Compound & Space group & Case & Method & Mean tensile surface stress (τ$_{11}$ + τ$_{22}$)/2 [N/m] \\
\hline
ordered GaSb$_{0.75}$As$_{0.25}$ & P$\bar{4}$3m & (100) face, outermost layer half a plane of SbAs, subsurface 2 Ga & r2SCAN+rVV10 & 0.9 \\
FeLaSi$_{2}$ & Cmcm & (150) face, outermost layer Fe, subsurface Si & DFT (r2SCAN) & 0.2 \\
LaPt$_{5}$ & P6/mmm & (10$\bar{1}$1) face, outermost layer half a plane of Pt, subsurface Pt and LaPt$_{2}$ & DFT (r2SCAN) & 1.8 \\
NiAs-type platinum monobismuthide & - & (0001) face, outermost layer half a plane of Bi, subsurface Pt & DFT (r2SCAN) & 1.9 \\